compound	space group	system	theory	ionization potential (IP) [eV]
Cd$_2$SeTe	P3m1, #156	(11-20) surface, slab thickness = 6.7 Å	PBE	5.40
antifluorite Mg$_2$Ge	Fm-3m, #225	(111) surface, slab thickness = 7.3 Å	PW91	3.39